Simulation summary

In experiments on LiCl (Fm-3m), the cohesive energy is 162.6 kcal/mol (298 K). Within diffusion Monte Carlo on cohesion (with LDA's fixed nodes), LiCl in P63/mmc is found to have a diffusion Monte Carlo cohesive energy of 3.60 eV per atom.
In experiments on TiO2 (anatase, I41/amd), the smallest direct gap is 3.5 eV. Within HSE06, cotunnite-type TiO2 is found to have a computed lowest direct bandgap of 3.41 eV.
Cs36CrAg17Bi18 in P-1 was studied in r2SCAN, where its formation energy from the elements equals -0.41 eV per atom.
Within r²SCAN+rVV10, AlTaWO7 in C2 (without spin polarization) is found to have a volume per atom of 10.7 Å³ per atom.
Within r²SCAN+U, Cs3FeI3Br2F in Pc is found to have a mass density of 4.11 g/cm³ and an energy relative to competing phases of 70 meV atom⁻¹.
Within r²SCAN+U+rVV10, CoCrF7 in I4/m is found to have a maximum on-site magnetic moment of 3.10 μB, a μ_0M_s of 0.00 T and an E(lowest non-FM order) − E(FM) of -81 meV per magnetic atom.
RbLiCoMnSe3 in C2/m was studied in r2SCAN, where its maximum on-site magnetic moment equals 4.08 μB, its μ_0M_s equals 0.00 T and its E(lowest non-FM order) − E(FM) equals -290.2 meV per magnetic atom.
Within r²SCAN+rVV10, the Hg3Cd4Te6I2 (010) surface in Cm is found to have a surface energy γ of 0.25 J/m².
Mn4C3N in P-43m was studied in r2SCAN, where its maximum on-site magnetic moment equals 2.20 μB, its μ_0M_s equals 1.24 T, its magnitude of the spin polarisation of the Fermi-level density of states equals 2 % and its E(lowest non-FM order) − E(FM) equals 53 meV per magnetic atom.
Tl2Te3O7 in P-1 was studied in HSE06, where its computed lowest direct bandgap equals 3.69 eV.
GdY3RuI5 in Aem2 was studied in r2SCAN, where its K_0 equals 22 GPa.
Within diffusion Monte Carlo on cohesion (with LDA's fixed nodes), T2-MgAl2C2 is found to have a diffusion Monte Carlo cohesive energy of 4.92 eV per atom.
Ge2TeS6 in P1 was studied in r²SCAN+rVV10, where its mass density equals 3.20 g/cm³, its energy relative to competing phases equals 38 meV atom⁻¹ and its cohesive energy E_c equals 3.46 eV per atom.
Within the learned potential PET-MAD, at its own relaxed structure and not DFT's, Sr2Zn2SiN4 in Ibam is found to have a MLIP-relaxed volume of 19.82 Å³ per atom, a formation energy from a machine learning potential at its own optimized geometries of -0.745 eV per atom and a machine-learned force field energy above the hull of competing phases at MLFF-optimised geometries of 122 meV atom⁻¹.
Within HSE06, Li3Nb3Mo4B20 in Imm2 is found to have a computed bandgap of 0.00 eV.
BaHfTe2 in P63/mmc was studied in r2SCAN, where its volume per atom equals 31.1 Å³ per atom.
Within r2SCAN, BaNi2O2 in I41/amd is found to have an energy of the lowest non-altermagnetic order relative to the lowest altermagnetic order of -103.7 meV per magnetic atom.
Mn5Fe3C4 in Amm2 was studied in r2SCAN, where its mass density equals 7.00 g/cm³, its energy relative to competing phases equals 285 meV atom⁻¹, its cohesive energy E_c equals 4.81 eV per atom and its total density of states (TDOS) at E_F equals 0.36 per eV per atom.
Within r2SCAN, Nb2MoO6 in Pbcn is found to have a mass density of 6.11 g/cm³ and an energy relative to competing phases of 23 meV atom⁻¹.
Within r2SCAN, ScVO3 in R-3 is found to have a computed bandgap of 0.66 eV.
Within r²SCAN+rVV10, GaHfF7 in P-1 is found to have a formation energy from the elements of -3.58 eV per atom.
Within r²SCANh, BeV4O9 in P4/n is found to have a computed bandgap of 2.45 eV.
Within HSE06 fit to orders, CuFeO(OH)2F in P1 (transition: Curie) is found to have a mean-field Curie temperature from HSE06 energy mapping of 234 K, a θ_CW (HSE06, fit to magnetic configurations) of -173 K, a spin-wave bandwidth (HSE06, total-energy mapping) of 139 meV and a magnon stiffness by total-energy mapping with HSE06 of 34 meV Å².
Within r²SCAN+rVV10, ZnCrTiSe3S in P41 (remark: the magnetic order is undecided) is found to have a magnetic moment per atom of 0.57 Bohr magnetons per atom.
TiTa3O6 in P6322 was studied in r²SCAN+U, where its mass density equals 9.87 g/cm³.
MgBeC in P63/mmc was studied in r²SCAN+rVV10, where its magnetic moment per atom equals 0.00 Bohr magnetons per atom.
Within r2SCAN, La4Co4Tl in Cmc21 (remark: the magnetic order is undecided) is found to have a maximum on-site magnetic moment of 1.66 μB, a μ_0M_s of 0.00 T, a magnitude of the spin polarisation of the Fermi-level density of states of 0.00 % and an E(lowest non-FM order) − E(FM) of -2 meV per magnetic atom.
K2Na7Sb3 in I4/mmm was studied in HSEsol, where its volume per atom equals 27.3 Å³ per atom.
Ag2MgSiS4 in I-42m was studied in r2SCAN, where its formation energy from the elements equals -0.76 eV per atom.
Within r2SCAN, the Li2O (100) surface in Fddd (remark: perhaps lowered by a distortion) is found to have a surface energy γ of 0.13 J/m².
Co2Al2S5 in C2 was studied in r2SCAN, where its mass density equals 3.06 g/cm³, its energy relative to competing phases equals 25 meV atom⁻¹ and its cohesive energy E_c equals 4.40 eV per atom.
Within r²SCAN+rVV10, Y2ZnNiSe5 in Cm (no spin) is found to have a mass density of 5.22 g/cm³, a cohesive energy E_c of 4.60 eV per atom and a total density of states (TDOS) at E_F of 0.187 per eV per atom.